a short-circuited capacitor of tetragonal P4mm PbTiO3(001) with O-terminated IrO2(110) electrodes (11 cation planes thick, ending in TiO2, rutile IrO2 strained to fit the film, abrupt single-domain model, at the interface that the polarization points toward) was studied in r2SCAN+rVV10 (remark: not checked against measurements; an electrode reconstructed; the film reconstructed here), where its areal density of Ti(film)–Ir(electrode) contacts equals 10.6 per nm², its minimum distance between Ti in the film and Ir in the electrode equals 2.84 Å and its mean contact distance between the film's titanium and the electrode's iridium atoms equals 3.18 Å.